First-principles data

Formula & Space group & Theory & Remark & net magnetic moment μ [μB per atom] \\
\hline
magnesium aluminate & C2/m & DFT (r2SCAN) & - & 0.00 \\
ZnIn2SiN4 & Pc & DFT (r2SCAN) & - & 0.00 \\
Mn2CoSi3 & P6_3/mcm & DFT (r2SCAN) & - & 0.00 \\
CaLa2ZrSe6 & Pnnm & DFT (r2SCAN) & - & 0.00 \\
As9F & P3 & r2SCAN+rVV10 & - & 0.00 \\
GdB2C & R-3m & DFT (r2SCAN) & the magnetic order is undecided & 0.00 \\
Mn2ZnSn & Cmcm & r2SCAN+rVV10 & - & 0.00 \\
PtVO2 & C2/m & r2SCAN+U & - & 0.00 \\
Ba2PtHfO6 & Fm-3m & DFT (r2SCAN) & - & 0.00 \\
Ba2(AsO4)F & Pbcm & DFT (r2SCAN) & - & 0.00 \\
Cu3Ti2TaO8 & C2 & DFT (r2SCAN) & - & 0.00 \\
NiTiSiO5 & Pnma & DFT (r2SCAN) & - & 0.00 \\
CaAl2TaS6 & P2_1 & DFT (r2SCAN) & - & 0.00 \\
Fe2SiO3Se & Ima2 & r2SCAN+rVV10 & - & 0.00 \\
AgScMoO5 & C2/c & DFT (r2SCAN) & - & 0.00 \\
enargite-type copper selenophosphate & - & DFT (r2SCAN) & - & 0.00 \\
LiMn4Pt3 & Pmmm & DFT (r2SCAN) & - & 0.00 \\
vanadium monoxide & P2/c & r2SCAN+U & - & 0.00 \\
NiAuTe & P1 & r2SCAN+rVV10 & - & 0.00 \\
MoMn3As3 & C2/m & r2SCAN+rVV10 & - & 0.01 \\
Mn2HfV2O6 & Pnma & r2SCAN+U & - & 0.00 \\
V2FeIr & Pccm & DFT (r2SCAN) & - & 0.64 \\
CsCr2OsO6 & Cmcm & r2SCAN+U & the magnetic order is undecided & 0.00 \\
TiVF6 & Fm-3m & DFT (r2SCAN) & - & 0.00 \\
Mn3FeB16 & P2/m & DFT (r2SCAN) & the magnetic order is undecided & 0.03 \\
magnesium dimolybdate & C2 & DFT (r2SCAN) & - & 0.00 \\
LiAlSiSe4 & I-4 & HSEsol & - & 0.00 \\
MnCoNi2Be2 & P4mm & DFT (r2SCAN) & - & 0.13 \\
HoIr3B & Pm-3m & DFT-PBEsol & 4f moments left out & 0.00 \\
LaNiInRuO6 & P-1 & r2SCAN+U & - & 0.00 \\
Th4Ir7Cu & R-3m & DFT (r2SCAN) & - & 0.00 \\
PdCuSb2 & P-3m1 & r2SCAN+rVV10 & - & 0.00 \\